Calculations on one impact of a neutral 14.3 eV Xe atom on adsorbate-free Pt(111) (45° off-normal incidence, aimed along a line 0.44 Å from one top-layer Pt atom and 1.89 Å from another, substrate temperature 0 K) with RPBE molecular dynamics (remark: not checked against measurements; one trajectory, not a mean) yield a kinetic energy E<sub>k</sub> of Xe after scattering from the surface of 6.00 eV and a retained energy fraction of reflected Xe of 42.0 %.